{"formula": "first saddle point along the reaction coordinate for Si–Ge cleavage by OH⁻ in water (SiGe modeled as a SiH2(OH)-GeH3 cluster)", "case": "3 further explicit waters, etchant at 1 mol/L, associative path; at this point: Si-O forms", "xc": "ωB97M-V/SMD//B3LYP-D4", "Wiberg bond index of the Si–Ge bond to the leaving group": 0.94, "central Si atomic charge (IAO) [e]": 0.92, "partial charge on the leaving germanium from intrinsic atomic orbital analysis [e]": 0.17, "Wiberg index for the partially formed Si-O bond": 0.10}
{"formula": "second transition state in the aqueous oxidation of the Si-Ge bond of Si(GeH3)2F-GeH3 (a cluster model of SiGe) by HO2⁻", "case": "3 further explicit waters, etchant at 1 mol/L, multistep oxidation; at this point: Ge-O forms, Si-Ge breaks, O-O breaks and H transfer", "xc": "ωB97M-V/SMD//B3LYP-D4", "Wiberg bond index of the Si–Ge bond to the leaving group": 0.65, "central Si atomic charge (IAO) [e]": 0.89, "partial charge on the leaving germanium from intrinsic atomic orbital analysis [e]": 0.11}
{"formula": "the first transition state in the aqueous oxidation of the Si-Ge bond of SiF3-GeH3 (a cluster model of SiGe) by H2O2", "case": "3 further explicit waters, etchant at 1 mol/L, multistep oxidation; at this point: Si-O forms and H transfer", "xc": "ωB97M-V/SMD//B3LYP-D4", "Wiberg bond index of the Si–Ge bond to the leaving group": 0.90, "central Si atomic charge (IAO) [e]": 1.67, "partial charge on the leaving germanium from intrinsic atomic orbital analysis [e]": 0.15, "Wiberg index for the partially formed Si-O bond": 0.36}
{"formula": "first reaction intermediate formed when the OH⁻ ion cleaves the Si-Ge bond of SiHF2-GeH3 (a model cluster for SiGe) in aqueous solution", "case": "3 further explicit waters, etchant at 1 mol/L, associative path; at this point: adduct", "xc": "ωB97M-V/SMD//B3LYP-D4", "Wiberg bond index of the Si–Ge bond to the leaving group": 0.88, "central Si atomic charge (IAO) [e]": 1.36, "partial charge on the leaving germanium from intrinsic atomic orbital analysis [e]": 0.10, "Wiberg bond index of the newly formed Si–O bond": 0.67}
{"formula": "second transition state in the aqueous oxidation of the Si-Ge bond of SiH2(GeH3)-GeH3 (a cluster model of SiGe) by H2O2", "case": "3 further explicit waters, etchant at 1 mol/L, multistep oxidation; at this point: Ge-O forms, Si-Ge breaks, O-O breaks and H transfer", "xc": "ωB97M-V/SMD//B3LYP-D4", "Wiberg bond index of the Si–Ge bond to the leaving group": 0.66, "central Si atomic charge (IAO) [e]": 0.61, "partial charge on the leaving germanium from intrinsic atomic orbital analysis [e]": 0.07}
{"formula": "first transition state in the aqueous oxidation of the Si-Ge bond of Si(GeH3)3-GeH3 (a cluster model of SiGe) by H2O2", "case": "3 further explicit waters, etchant at 1 mol/L, multistep oxidation; at this point: Si-O forms and 2 H transfers", "xc": "ωB97M-V/SMD//B3LYP-D4", "Wiberg bond index of the Si–Ge bond to the leaving group": 0.95, "central Si atomic charge (IAO) [e]": 0.27, "partial charge on the leaving germanium from intrinsic atomic orbital analysis [e]": 0.21, "Wiberg index for the partially formed Si-O bond": 0.28}
{"formula": "second transition state in the aqueous oxidation of the Si-Ge bond of Si(SiH3)2(OH)-GeH3 (a cluster model of SiGe) by HO2⁻", "case": "3 further explicit waters, etchant at 1 mol/L, multistep oxidation; at this point: Ge-O forms, Si-Ge breaks, O-O breaks and H transfer", "xc": "ωB97M-V/SMD//B3LYP-D4", "Wiberg bond index of the Si–Ge bond to the leaving group": 0.55, "central Si atomic charge (IAO) [e]": 0.84, "partial charge on the leaving germanium from intrinsic atomic orbital analysis [e]": 0.03}
{"formula": "the third transition state in the aqueous oxidation of the Si-Ge bond of SiH(GeH3)(OH)-GeH3 (a cluster model of SiGe) by peracetic acid", "case": "3 further explicit waters, etchant at 1 mol/L, multistep oxidation; at this point: Si-O forms, Ge-O forms, Si-Ge breaks and O-O breaks", "xc": "ωB97M-V/SMD//B3LYP-D4", "Wiberg bond index of the Si–Ge bond to the leaving group": 0.70, "central Si atomic charge (IAO) [e]": 0.84, "partial charge on the leaving germanium from intrinsic atomic orbital analysis [e]": 0.23, "Wiberg index for the partially formed Si-O bond": 0.06}
{"formula": "third transition state in the aqueous oxidation of the Si-Ge bond of SiH2(OH)-Ge(GeH3)3 (a cluster model of SiGe) by H2O2", "case": "3 further explicit waters, etchant at 1 mol/L, multistep oxidation; at this point: Ge-O forms, Si-Ge breaks, O-O breaks and H transfer", "xc": "ωB97M-V/SMD//B3LYP-D4", "Wiberg bond index of the Si–Ge bond to the leaving group": 0.67, "central Si atomic charge (IAO) [e]": 1.03, "partial charge on the leaving germanium from intrinsic atomic orbital analysis [e]": -0.17}
{"formula": "second transition state in the aqueous cleavage of the Si-Ge bond of Si(OSiH3)2(GeH3)-GeH3 (a cluster model of SiGe under its native oxide) by F⁻", "case": "3 further explicit waters, etchant at 1 mol/L, associative path; at this point: Si-Ge breaks", "xc": "ωB97M-V/SMD//B3LYP-D4", "Wiberg bond index of the Si–Ge bond to the leaving group": 0.30, "central Si atomic charge (IAO) [e]": 1.47, "partial charge on the leaving germanium from intrinsic atomic orbital analysis [e]": -0.27}
{"formula": "intermediate in the aqueous oxidation of the Si-Ge bond of SiHF2-GeH3 (a cluster model of SiGe) by HO2⁻", "case": "3 further explicit waters, etchant at 1 mol/L, multistep oxidation; at this point: adduct", "xc": "ωB97M-V/SMD//B3LYP-D4", "Wiberg bond index of the Si–Ge bond to the leaving group": 0.86, "central Si atomic charge (IAO) [e]": 1.36, "partial charge on the leaving germanium from intrinsic atomic orbital analysis [e]": 0.12, "Wiberg bond index of the newly formed Si–O bond": 0.53}
{"formula": "first transition state in the aqueous oxidation of the Si-Ge bond of SiH(OH)2-GeH3 (a cluster model of SiGe) by HO2⁻", "case": "3 further explicit waters, etchant at 1 mol/L, multistep oxidation; at this point: Si-O forms", "xc": "ωB97M-V/SMD//B3LYP-D4", "Wiberg bond index of the Si–Ge bond to the leaving group": 0.88, "central Si atomic charge (IAO) [e]": 1.26, "partial charge on the leaving germanium from intrinsic atomic orbital analysis [e]": 0.12, "Wiberg index for the partially formed Si-O bond": 0.18}
{"formula": "the second transition state in the aqueous cleavage of the Si-Ge bond of Si(GeH3)(OH)2-GeH3 (a cluster model of SiGe) by HF2⁻", "case": "3 further explicit waters, etchant at 1 mol/L, associative path; at this point: Si-Ge breaks", "xc": "ωB97M-V/SMD//B3LYP-D4", "Wiberg bond index of the Si–Ge bond to the leaving group": 0.33, "central Si atomic charge (IAO) [e]": 1.48, "partial charge on the leaving germanium from intrinsic atomic orbital analysis [e]": -0.28}
{"formula": "first transition state in the aqueous oxidation of the Si-Ge bond of SiH(GeH3)2-GeH3 (a cluster model of SiGe) by peracetic acid", "case": "3 further explicit waters, etchant at 1 mol/L, multistep oxidation; at this point: Si-O forms and 2 H transfers", "xc": "ωB97M-V/SMD//B3LYP-D4", "Wiberg bond index of the Si–Ge bond to the leaving group": 0.94, "central Si atomic charge (IAO) [e]": 0.35, "partial charge on the leaving germanium from intrinsic atomic orbital analysis [e]": 0.20, "Wiberg index for the partially formed Si-O bond": 0.24}
{"formula": "the second transition state in the aqueous cleavage of the Si-Ge bond of Si(GeH3)2F-GeH3 (a cluster model of SiGe) by HF", "case": "3 further explicit waters, etchant at 1 mol/L, associative path; at this point: Si-Ge breaks and H transfer", "xc": "ωB97M-V/SMD//B3LYP-D4", "Wiberg bond index of the Si–Ge bond to the leaving group": 0.28, "central Si atomic charge (IAO) [e]": 1.12, "partial charge on the leaving germanium from intrinsic atomic orbital analysis [e]": -0.32}